Simulation summary

We ran DFT-PBE on a slab model of the (11-20) surface of calcium subnitride (about 9 Å thick, with magnesium in place of the outermost calcium) and found that its mean distance to the nearest neighbour is 2.161 Å, its height between the outermost atoms is 6.521 Å and its distance from a replaced site to the nearest atom of the rest of the film is 2.009 Å.
We ran DFT (r2SCAN) on AgCu2Al3(100) (No. 5) (6.8 Å thin film) (remark: doubtful: it includes the strain energy of another functional's geometry) and found that its surface energy is 0.61 J/m².
When GaAl2As2P (No. 8) is calculated with DFT-PBE, the lattice constant a is 13.27 Å, the lattice constant b is 4.002 Å, the lattice constant c is 5.654 Å, the density is 3.724 g/cm³, the mean distance to the nearest neighbour is 2.420 Å and the β of the conventional cell is 115.2 °.
We ran DFT-PBEsol on a neutral Al vacancy in InGa2AlSb4 (Pmm2) (32-atom cell) and found that its calculated gap between filled and empty levels is 0.000 eV.
When the (100) surface of FeNiSi2 (P21) (4.5 Å film) is calculated with PET-OMat-S (machine-learned potential), the surface energy is 1.55 J/m².
We ran DFT (r2SCAN) on ordered Mg0.25Zn0.75S0.5Se0.5(11-20) (No. 156) (8.0 Å thin film) (remark: doubtful: it includes the strain energy of another functional's geometry) and found that its surface energy is 0.41 J/m².
We ran DFT-PBE on a free-standing 2D crystal of Cu2WP2Cl2 (remark: doubtful) and found that its electron affinity is 3.71 eV.
When KInTe2(101) (No. 140) (8.5 Å thin film) is calculated with DFT-PBE, the electron affinity is 3.40 eV.